1. K2CoTe3O12 [R-3m]: r2SCAN+U decomposition energy per O<sub>2</sub> released 0.17 eV per molecule, relative mass loss Δm/m<sub>0</sub> for the first O<sub>2</sub> release step 2.2 %
2. MnSn3O8 [Pmmm]: r2SCAN+rVV10 (remark: the crystal is unstable) decomposition energy per O<sub>2</sub> released 1.88 eV per molecule
3. La5Ir2O12 [C2/m]: r²SCAN decomposition energy per O<sub>2</sub> released 3.26 eV per molecule, relative mass loss Δm/m<sub>0</sub> for the first O<sub>2</sub> release step 5.7 %
4. LiSr2IrO6 [P1]: r²SCAN (remark: the crystal is unstable) decomposition energy per O<sub>2</sub> released -4.86 eV per molecule
5. orthorhombic BiCsO<sub>6</sub>W [Imma]: r2SCAN+U (remark: the crystal is unstable) decomposition energy per O<sub>2</sub> released -0.32 eV per molecule
6. monoclinic Co<sub>5</sub>Ge<sub>3</sub>Li<sub>4</sub>O<sub>16</sub> [P2]: r2SCAN+U (remark: the crystal is unstable) decomposition energy per O<sub>2</sub> released -0.04 eV per molecule
7. Bi17W3O34 [P1]: r2SCAN+U (remark: the crystal is unstable) decomposition energy per O<sub>2</sub> released 4.24 eV per molecule
8. tetragonal CuO<sub>4</sub>Pa [I4/mcm]: r²SCAN (remark: the crystal is unstable) decomposition energy per O<sub>2</sub> released -2.69 eV per molecule
9. Sr4Co3TeO12 [R-3]: r2SCAN+U (remark: the crystal is unstable) decomposition energy per O<sub>2</sub> released -3.19 eV per molecule
10. AgCuO2 [R-3m]: r²SCAN decomposition energy per O<sub>2</sub> released 0.99 eV per molecule, relative mass loss Δm/m<sub>0</sub> for the first O<sub>2</sub> release step 5.2 %